{"formula": "monoclinic Ag2NiPbO4 (silver nickel lead oxide)", "sg": "No. 10", "xc": "r2SCAN", "remark": "not the ground state", "density of states within about 0.2 eV of the Fermi energy [states/eV per atom]": 0.079, "spin polarisation of the electronic states near the Fermi level [%]": 89.12, "largest local magnetic moment (spin contribution) [Bohr magnetons]": 1.654}
{"formula": "monoclinic GeIBr2", "sg": "No. 12", "xc": "MGGAC", "computed energy gap [eV]": 3.27}
{"formula": "trigonal CoAuCuBi3 intermetallic", "sg": "No. 164", "xc": "SG4", "computed energy gap [eV]": 0.00}
{"formula": "Nb4V4Ru4Al3Ga", "sg": "P-43m", "case": "on the lattice of Nb4Mn4Ru4Al3Ga", "xc": "MS-PBEl", "density of states within about 0.4 eV of the Fermi energy [states/eV per atom]": 0.235, "spin polarisation of the electronic states near the Fermi level [%]": -1.40, "largest local magnetic moment (spin contribution) [Bohr magnetons]": 2.262}
{"formula": "YGe3", "sg": "Cmcm", "case": "+1% biaxial strain in the (100) plane", "xc": "HSE06", "cell volume per atom [A^3/atom]": 20.8}
{"formula": "tetragonal SrMgZnSi2 (strontium magnesium zinc silicide)", "sg": "No. 82", "xc": "r2SCAN", "ΔHf [eV/atom]": -0.35}
{"formula": "BaS", "sg": "Pm-3m", "case": "at 6 GPa", "xc": "HSE06", "remark": "doubtful", "hole effective mass (harmonic mean over directions) [m_0]": 0.441}
{"formula": "TeAsBr", "sg": "P21/m", "xc": "vdW-DF-cx", "computed lowest direct band-gap energy E_dir [eV]": 0.770}
{"formula": "orthorhombic PbAu2SiSe4", "sg": "No. 23", "xc": "LAK", "hole effective mass (harmonic mean over directions) [m_0]": 0.881}
{"formula": "orthorhombic Cu4Sc4Se7S", "sg": "No. 44", "xc": "PET-MAD-S 1.6 (machine-learned potential)", "modulus of rigidity (Hill average) [GPa]": 11.91, "modulus of elasticity (Hill average) [GPa]": 33.59, "Poisson's ratio (Hill)": 0.411, "aggregate compressional wave velocity VP [km/s]": 4.197, "transverse wave speed cT in a polycrystalline solid [km/s]": 1.635, "Debye temperature derived from elastic moduli [K]": 192.0}
{"formula": "TiSn2NbSe8", "sg": "P3m1", "case": "on the lattice of TiSn2NbS8", "xc": "HSE06+D3(BJ)", "density of states within about 0.4 eV of the Fermi energy [states/eV per atom]": 0.193}
{"formula": "orthorhombic ZrCrSb (zirconium chromium antimonide)", "sg": "No. 62", "xc": "AM05", "largest local magnetic moment (spin contribution) [Bohr magnetons]": 2.410}
{"formula": "tetragonal UAgP2 (uranium silver phosphide)", "sg": "No. 139", "xc": "PET-OMat-S (machine-learned potential)", "lowest zone-centre optic mode frequency (negative when imaginary) [cm-1]": 60.66}
{"formula": "thortveitite-type Mg2As2O7", "xc": "TPSS", "threshold energy for strong absorption (10 per micrometer) [eV]": 4.964, "R at 589 nm [%]": 8.684, "refractive index at a wavelength of 589 nm": 1.836, "imaginary refractive index (589 nm)": 0.000, "refractive index at a wavelength of 193 nm": 1.962, "imaginary refractive index (193 nm)": 0.494}
{"formula": "orthorhombic PbS (lead sulfide)", "sg": "No. 63", "xc": "HSE06", "median optical transition energy [eV]": 3.857}
{"formula": "hexagonal MoNi3 intermetallic", "sg": "No. 194", "xc": "PET-OMat-S (machine-learned potential)", "ΔHf [eV/atom]": -0.02}
{"formula": "AsVO4", "sg": "I41/a", "xc": "PBEsol", "cell volume per atom [A^3/atom]": 10.6}
{"formula": "rhombohedral HfZr2Ti2O10 (hafnium zirconium titanium oxide)", "sg": "No. 160", "case": "at 5 GPa", "xc": "r2SCAN", "cell volume per atom [A^3/atom]": 10.1}
{"formula": "tetragonal Co5CuAl4 intermetallic", "sg": "No. 123", "case": "at 2.5 GPa", "xc": "r2SCAN", "density of states within about 0.2 eV of the Fermi energy [states/eV per atom]": 0.566, "spin polarisation of the electronic states near the Fermi level [%]": -53.77, "largest local magnetic moment (spin contribution) [Bohr magnetons]": 1.012}
{"formula": "trigonal Ti2Pt3S6Se4", "sg": "No. 156", "xc": "r2SCAN+D3(BJ)", "ρ [g/cm³]": 6.554, "average nearest-neighbor distance [Å]": 2.452, "a-axis lattice constant [Å]": 3.555, "lattice parameter c [Å]": 27.53, "average Ti-site bond length (6 nearest neighbors) [Å]": 2.503}
{"formula": "rhombohedral KNdO2 (potassium neodymium oxide)", "sg": "No. 166", "case": "+1% biaxial strain in the (10-10) plane", "xc": "PBEsol", "density of states within about 0.2 eV of the Fermi energy [states/eV per atom]": 1.124, "avg. Fermi velocity vF [10⁵ m/s]": 0.861, "spin polarisation of the electronic states near the Fermi level [%]": 100, "largest local magnetic moment (spin contribution) [Bohr magnetons]": 2.842, "strain energy per atom [meV/atom]": 1.349, "half-trace of the in-plane stress tensor (compression negative) [GPa]": 1.512}
{"formula": "MgZr3Ir2NiGa2", "sg": "Amm2", "xc": "SOGGA", "ΔHf [eV/atom]": -0.69}
{"formula": "tetragonal Cr7Pb intermetallic", "sg": "No. 139", "case": "on the lattice of Cr7Ga", "xc": "r2SCAN", "remark": "doubtful", "total magnetic moment per atom [Bohr magnetons per atom]": 0.25}
{"formula": "orthorhombic La2Ag3Al intermetallic", "sg": "No. 69", "xc": "r2SCAN", "longest center-to-vertex distance in the Ag coordination polyhedron [Å]": 2.859}
{"formula": "monoclinic SrMnNiGe2 (strontium manganese nickel germanide)", "sg": "No. 5", "xc": "r2SCAN", "ΔHf [eV/atom]": -0.47}
{"formula": "trigonal InAl5As4P2", "sg": "No. 156", "xc": "SCAN", "hole effective mass (harmonic mean over directions) [m_0]": 0.339}
{"formula": "trigonal PbZn2Se2Te", "sg": "No. 156", "xc": "r2SCAN", "hole effective mass (harmonic mean over directions) [m_0]": 0.473}
{"formula": "tetragonal CrCu2 intermetallic", "sg": "No. 139", "xc": "MACE-MPA-0 (machine-learned potential)", "remark": "not the ground state", "cell volume per atom [A^3/atom]": 11.9}
{"formula": "tetragonal Ba2Al2O5 (barium aluminum oxide)", "sg": "No. 123", "xc": "PBEsol", "remark": "doubtful", "hole effective mass (harmonic mean over directions) [m_0]": 0.960}
{"formula": "rhombohedral Ir3RuO8 (iridium ruthenium oxide)", "sg": "No. 148", "xc": "r2SCAN", "cell volume per atom [A^3/atom]": 9.7}
{"formula": "tetragonal ScRuZn5 intermetallic", "sg": "No. 123", "xc": "r2SCAN+D3(BJ)-ATM", "cell volume per atom [A^3/atom]": 16.4}
{"formula": "tetragonal MnFe3In4 intermetallic", "sg": "No. 123", "xc": "PBEsol", "transverse wave speed cT in a polycrystalline solid [km/s]": 2.053, "Debye temperature derived from elastic moduli [K]": 272.8}